DFT results

OFR2 gives BaZn2BiP (F222) (remark: doubtful: it includes the strain energy of another functional's geometry) a ΔH_mix relative to BaZn2Bi2 (I4/mmm) and BaZn2P2 (I4/mmm) of 78.92 meV/atom.